Simulation summary

PdAu3 [I4/mmm], neutral O interstitial, 32-atom cell / PBEsol / density of states within about 0.4 eV of the Fermi level: 0.361 states/eV per atom
TiW2ReS8 [Pmm2] / PBE+D3(BJ) / density of states within about 0.4 eV of the Fermi level: 0.401 states/eV per atom
PdNiGe [Pmn2₁] / PBE / density of states within about 0.4 eV of the Fermi level: 0.379 states/eV per atom
Zr₃MoN₄ [P6̄m2], Sn incorporated on the Zr sublattice (Sn_Zr) (site 2 of 2), 1 in 12 / PBE / density of states within about 0.4 eV of the Fermi level: 0.595 states/eV per atom
1T-NbS2 [P-3m1], under +1% of biaxial strain in the (0001) plane / r2SCAN / density of states within about 0.4 eV of the Fermi level: 0.501 states/eV per atom
nickel(II) oxide, free-standing 2D crystal / PBE / density of states within about 0.4 eV of the Fermi level: 0.928 states/eV per atom / spin polarisation near the Fermi level: -42.39 % / largest spin moment on one atom: 0.790 μB
MgSc₂Ga₂ [P4/mbm], neutral native Ga interstitial (Gaᵢ), 30-atom cell / MS2 / density of states within about 0.4 eV of the Fermi level: 0.586 states/eV per atom
In₃La₃TlGa₂ [P3] / PBE / density of states within about 0.4 eV of the Fermi level: 0.636 states/eV per atom
WSiGe [Cmmm], Sn incorporated on the Ge sublattice (Sn_Ge), 25% Sn / r2SCAN / density of states within about 0.4 eV of the Fermi level: 0.156 states/eV per atom
YTaSi₂ [Pmc2₁] / r2SCAN / density of states within about 0.4 eV of the Fermi level: 0.301 states/eV per atom
ordered CdS₀.₅Se₀.₅ [R3̄m], neutral antisite S on the Se sublattice (S_Se), 28-atom cell / PBE / density of states within about 0.4 eV of the Fermi level: 0.101 states/eV per atom
Ga3N2P [P3m1] / r2SCAN / density of states within about 0.4 eV of the Fermi level: 0.053 states/eV per atom